Calculated properties

r2SCAN run on HfSnO4 (Cmmm), temperature: 300 finished: lattice thermal conductivity in its best direction at 300 K by the Boltzmann equation in r2SCAN = 46.45 W/(m K), mean lattice thermal conductivity with one isotope of each element at 300 K by the Boltzmann equation in r2SCAN = 33.49 W/(m K), share of the heat-carrying phonons' scattering that is by four-phonon collisions at 300 K by the Boltzmann equation in r2SCAN = 3.8 %, free path beyond which half of the heat is carried at 300 K by the Boltzmann equation in r2SCAN = 74.9 nm, lattice thermal conductivity along a at 300 K by the Boltzmann equation in r2SCAN = 25.25 W/(m K), lattice thermal conductivity along b at 300 K by the Boltzmann equation in r2SCAN = 26.90 W/(m K)
r²SCAN+D4 run on PtGeS (Pca2_1) finished: bulk modulus = 152 GPa
r²SCAN+rVV10 run on Rb9In5As8 (Ccce) finished: bulk modulus = 23 GPa
r²SCAN+rVV10 run on ordered TlIn0.5Ga0.5Te2 (C2/c) finished: density = 6.65 g/cm³, energy above competing phases = 46 meV/atom, cohesive energy = 2.96 eV/atom